Computed values

Formula & Symmetry & Theory & Result \\
\hline
C$_{6}$H$_{15}$N$_{3}$O$_{7}$ & No. 4 & r2SCAN+rVV10 & minimum H–N interatomic distance 1.02 Å; minimum C–H interatomic distance 1.09 Å; minimum H–O interatomic distance 1.09 Å; minimum C–O interatomic distance 1.23 Å; minimum O–N interatomic distance 1.24 Å \\
MgWFe$_{4}$ & No. 216 & r2SCAN & single-crystal elastic constant C11 256 GPa; single-crystal elastic constant C12 102 GPa; single-crystal elastic constant C44 113 GPa \\
Rh2InGa & P4/mmm & r2SCAN & principal component of the electric field gradient at the rhodium site -2.10 ×10²¹ V/m²; asymmetry parameter η of the Rh EFG tensor 0.97; principal component of the electric field gradient at the indium site -3.56 ×10²¹ V/m²; asymmetry parameter η of the In EFG tensor 0.00; In NQCC (absolute value) 66.5 MHz; position of the highest-frequency peak in the indium NQR spectrum 11.1 MHz \\
Nb$_{2}$PdTe$_{6}$ & No. 12 & r2SCAN+rVV10 & Drude plasma energy ħΩ_p 1.93 eV; root-mean-square Fermi velocity 4.00 ×10⁵ m/s; resistivity–mean free path product (ρλ) 56.7 ×10⁻¹⁶ Ω m²; minimum plasma frequency 0.70 eV; maximum plasma frequency 2.88 eV; product of bulk resistivity and mean free path (ρ$_{0λ}$) along the optimal axis 27.3 ×10⁻¹⁶ Ω m² \\
CuAu$_{3}$ & No. 123 & r2SCAN & bulk modulus B 155 GPa \\
Y$_{4}$Ir$_{7}$Ga$_{6}$ & No. 229 & r2SCAN & single-crystal elastic constant C11 245 GPa; single-crystal elastic constant C12 113 GPa; single-crystal elastic constant C44 83.5 GPa \\
Nb$_{3}$NiAl$_{3}$Ge$_{2}$ & No. 189 & r2SCAN & ε$_{2}$ at 3 eV excluding the intraband (Drude) term 17; ε$_{2}$ at 5 eV excluding the intraband (Drude) term 16 \\
La$_{2}$Mg$_{15}$In$_{2}$ & No. 166 & r2SCAN & optical dielectric constant (real part, 633 nm) -21; ε$_{2}$ at 633 nm 24 \\
Mg$_{6}$Rh$_{2}$Ir & No. 164 & r2SCAN & rigidity modulus 46.3 GPa; Young's modulus (Y) 118 GPa; negative ratio of transverse to axial strain 0.28; ρ 6.08 g cm⁻³; bulk modulus (K) 87.9 GPa; universal anisotropic index 0.70 \\
BaAg₂RuF₈ & P2/m & HSE06 & calculated bandgap 2.45 eV \\
Li$_{4}$Mn$_{3}$Sb(PO$_{4}$)$_{4}$ & No. 1 & r2SCAN+U & atomic volume 11.5 Å3/atom \\
Y$_{4}$Au$_{3}$Ge & No. 25 & r2SCAN & mean atoms-in-molecules (AIM) charge on Y 1.74 e; mean atoms-in-molecules (AIM) charge on Au -1.78 e; mean atoms-in-molecules (AIM) charge on Ge -1.61 e \\
NaAgCaF$_{4}$ & No. 74 & r2SCAN & m$_{e}$* 0.70 mₑ \\
Sb$_{2}$O$_{2}$S & No. 11 & HSE06 & calculated minimum direct band gap 3.03 eV; calculated band gap with SOC 2.95 eV; calculated spin-orbit-corrected direct band-gap energy 3.01 eV \\
MgCo$_{5}$Ga$_{4}$ & No. 123 & r2SCAN & principal component of the electric field gradient at the magnesium site 0.39 ×10²¹ V/m²; asymmetry parameter η of the Mg EFG tensor 0.83; Mg NQCC (absolute value) 1.88 MHz; position of the highest-frequency peak in the magnesium NQR spectrum 0.510 MHz \\
CaCeInCl$_{6}$ & No. 163 & HSE06 & calculated minimum direct band gap 4.45 eV \\
Rb2USi4O12 & P-1 & r2SCAN shifted to the HSE06 gap + spin-orbit coupling & direct absorption onset at α = 1 μm⁻¹ 5.05 eV; calculated onset–gap separation (E$_{onset}$ − E$_{gap}$) 0.49 eV; direct absorption onset at α = 10 μm⁻¹ 6.19 eV; optical absorption coefficient for vertical transitions at a wavelength of 589 nm 0.00 per μm; ideal solar cell efficiency for a 0.5 μm thick absorber with direct absorption only 0.0 % \\
La2Co & R-3m & r2SCAN & ρλ along the worst axis 17.2 ×10⁻¹⁶ Ω m² \\
Ti$_{5}$ZnBi$_{2}$ & No. 140 & r2SCAN & log-log slope of magnetic moment versus volume 6.24; bulk modulus (K) 101 GPa \\
LaFeF$_{6}$ & No. 225 & r2SCAN+U & net magnetization 0.00 μB/atom \\
CaPd$_{3}$Sn$_{2}$ & No. 12 & r2SCAN & formation enthalpy -0.67 eV atom⁻¹ \\
MgTi$_{2}$Ga$_{2}$ & No. 127 & r2SCAN & color coordinate L* 77; a* (CIELAB colour) -3; colour coordinate b* 4; CIELAB chroma 5 \\
Nb$_{3}$WTe$_{6}$Se$_{2}$ & No. 44 & r2SCAN+rVV10 & niobium 4d occupation number per atom 4.3; occupied Nb 4d band center relative to the Fermi level -2.25 eV; tungsten 5d occupation number per atom 4.9; occupied W 5d band center relative to the Fermi level -2.61 eV; tellurium 5s occupation number per atom 1.8; occupied Te 5s band center relative to the Fermi level -11.12 eV \\
Ni$_{2}$CoSi & No. 123 & r2SCAN & rigidity modulus 128 GPa; Young's modulus (Y) 324 GPa; negative ratio of transverse to axial strain 0.27; ρ 8.13 g cm⁻³; bulk modulus (K) 231 GPa; universal anisotropic index 0.54 \\